DFT results

SrSnO3/SrZrxSn1−xO3 (x = 0.5) heterojunction, coherently strained to (001)-oriented SrSnO3 by a dielectric-dependent hybrid with spin–orbit coupling → valence band offset (SrSnO3 relative to SrZr0.5Sn0.5O3) 0.054 eV, theoretical bandgap of SrSnO3 4.281 eV, theoretical bandgap of SrZr0.5Sn0.5O3 6.819 eV
film of RbErO2 (10-14) on TiO2 (101) (I41/amd) by r²SCAN+rVV10 → work of separation per unit area 0.88 J/m², minimum atom–atom distance between film and substrate 1.77 Å, interface dipole potential step ΔV -2.08 eV
film of Zr3GeO8 (001) on TaC (100) by r²SCAN+rVV10 (remark: this method missed its lab check) → film-normal component of the film material's bulk static dielectric tensor 15.7, bulk ε_∞ of the film material along the surface normal 4.56
Ag (111)/AlF3 (01−12) interface by r²SCAN+rVV10 (remark: this method failed a lab check: a work of adhesion's change between two substrates) → interface separation energy 0.34 J/m², work of adhesion (lesser of the work of separation and twice the metal surface energy) 0.34 J/m², contact angle θ 136 deg